r2SCAN+U predicts that tetragonal strontium chromite (I4/mcm) has an avg. Bader charge (Sr) of 1.63 e, an avg. Bader charge (Cr) of 2.08 e and an avg. Bader charge (O) of -1.24 e. r²SCAN predicts that hexagonal GaCoTb3S7 (P63) has an avg. Bader charge (Tb) of 1.98 e, an avg. Bader charge (Co) of 0.94 e, an avg. Bader charge (Ga) of 1.32 e and an avg. Bader charge (S) of -1.17 e. r²SCAN predicts that monoclinic ZnSr5 (C2/m) has an avg. Bader charge (Sr) of 0.43 e and an avg. Bader charge (Zn) of -2.13 e. r²SCAN predicts that Yb2MnH6 (Fm-3m) has an avg. Bader charge (Yb) of 1.63 e, an avg. Bader charge (Mn) of 0.32 e and an avg. Bader charge (H) of -0.59 e. r2SCAN+rVV10 gives monoclinic NpCaK2Se4 (P2/m) an avg. Bader charge (K) of 0.80 e, an avg. Bader charge (Ca) of 1.50 e, an avg. Bader charge (Np) of 1.93 e and an avg. Bader charge (Se) of -1.26 e. r²SCAN gives Y2ScPd (P4/mmm) an avg. Bader charge (Sc) of -0.25 e. r²SCAN predicts that orthorhombic RuUSi (Pnma) has an avg. Bader charge (U) of 1.25 e, an avg. Bader charge (Ru) of -1.05 e and an avg. Bader charge (Si) of -0.21 e. r²SCAN predicts that orthorhombic Rh4Ni4Cr3 (Immm) has an avg. Bader charge (Cr) of 0.87 e, an avg. Bader charge (Ni) of -0.06 e and an avg. Bader charge (Rh) of -0.59 e. r²SCAN gives tetragonal U2BiO2 (I4/mmm) an avg. Bader charge (Bi) of -1.30 e, an avg. Bader charge (U) of 2.00 e and an avg. Bader charge (O) of -1.35 e. r²SCAN predicts that tetragonal Ga4Ir5Co (P4/mmm) has an avg. Bader charge (Co) of 0.59 e, an avg. Bader charge (Ir) of -0.83 e and an avg. Bader charge (Ga) of 0.89 e. r²SCAN gives orthorhombic NiCe3Ge2 (Pnma) an avg. Bader charge (Ce) of 1.26 e, an avg. Bader charge (Ni) of -0.75 e and an avg. Bader charge (Ge) of -1.52 e. r2SCAN+U predicts that tetragonal NbTiO4 (I-4m2) has an avg. Bader charge (Ti) of 2.19 e, an avg. Bader charge (Nb) of 2.79 e and an avg. Bader charge (O) of -1.25 e. r2SCAN+rVV10 gives monoclinic C10H2F4 (P21/c) an avg. Bader charge (H) of 0.21 e. r²SCAN gives Pb4FeSb6S14 (P21/c) an avg. Bader charge (Pb) of 1.13 e, an avg. Bader charge (Fe) of 1.13 e, an avg. Bader charge (Sb) of 1.23 e and an avg. Bader charge (S) of -0.93 e. r²SCAN gives orthorhombic Al10Fe2Mg (Cmcm) an avg. Bader charge (Fe) of -4.28 e and an avg. Bader charge (Al) of 0.69 e. r2SCAN+rVV10 gives monoclinic C10H6B2N4F4 (C2/m) an avg. Bader charge (C) of 0.18 e and an avg. Bader charge (H) of 0.16 e.